## Si(100)-(2×1):Cl with Cl–Si–Si–Cl dimers, surface Cl atom (bonded to Si, and to Al of the adsorbate; 0.1 Å below the adsorbate-free surface's top heavy atom) beside intact adsorbed AlCl3, at a coverage of 0.85/nm²
PBEsol ΔSCF on r2SCAN+rVV10 geometries results
remark: its lab check passed, but had no case like this
Cl 2p3/2 XPS peak position on a binding-energy scale zeroed at the adsorbate-free surface's vacuum level and calibrated with one measured line: 205.03 eV

## hydroxylated monoclinic HfO$_2$($\bar{1}$11) surface (2.3 terminal OH/nm², 2.3 bridging OH/nm²), Cl atom (bonded to Si, and to Hf of the surface; Cl-Si 2.32 Å, Cl-surface Hf 2.68 Å) of intact adsorbed Si(nPr)Cl3, at a coverage of 0.76/nm²
r2SCAN ΔSCF on r2SCAN+rVV10 geometries results
remark: its lab check passed, but had no case like this; at best metastable, as a reacted form is lower
Cl 2p3/2 XPS peak position on a binding-energy scale zeroed at the adsorbate-free surface's vacuum level and calibrated with one measured line: 203.91 eV

## hydroxylated α-Al2O3(0001), with 15.3 bridging OH per nm², Cl atom (in Cl3Hf; bonded to Hf; accepting an H bond from O; Cl-Hf 2.44 Å) of the adsorbed product of the step O-H* + HfCl4 → O-HfCl3* + HCl, coverage 0.73 per nm²
PBEsol ΔSCF on r2SCAN+rVV10 geometries results
remark: its lab check passed, but had no case like this; the product may have lower forms
Cl 2p3/2 XPS peak position on a binding-energy scale zeroed at the adsorbate-free surface's vacuum level and calibrated with one measured line: 202.49 eV

## (2×2)-O_fcc/Ir(111) at θ_O = 0.25, Cl atom (bonded to Al, and to Ir of the surface) of intact adsorbed AlCl3, at a coverage of 0.98/nm²
RPBE ΔSCF on r2SCAN+rVV10 geometries results
remark: its lab check passed, but had no case like this
Cl 2p3/2 XPS peak position on a Fermi-referenced binding-energy scale calibrated with one measured line: 198.57 eV